According to PET-MAD-S 1.6 (machine-learned potential), orthorhombic In6PAs5 [C222] has a shear modulus (Hill average) of 24.65 GPa, a Young's modulus (Hill average) of 64.59 GPa, a Poisson's ratio (Hill average) of 0.310, a Vickers hardness (empirical estimate) of 3.722 GPa, a longitudinal speed of sound in a polycrystal of 4.067 km/s and a transverse speed of sound in a polycrystal of 2.132 km/s.